{"compound": "α-SnSe", "space_group": "Pnma", "system": "+2.25% shear strain between [010] and [100]", "method": "r2SCAN+rVV10", "remark": "doubtful: the cell may not be fully relaxed; without LO-TO splitting", "highest zone-center phonon frequency [cm⁻¹]": 193}
{"compound": "Ba4Sr2ZrO8", "space_group": "I4/mmm, tetragonal", "method": "SOGGA", "remark": "doubtful", "hole mass (harmonic mean over directions) [m_e]": 0.934}